Computed values

rev-vdW-DF2//r2SCAN+rVV10 predicts that clean monoclinic HfO2(001) substrate after Cl2 adsorption (coverage 0.95 per nm², reacted: split into Cl (on Hf) and Cl (on O), 1 Cl-Cl bond opened) (remark: not checked against measurements; the surface is metastable, as it has a lower form; other products may be lower) has a reactive adsorption energy from the gas (negative if exothermic) of -1.92 eV.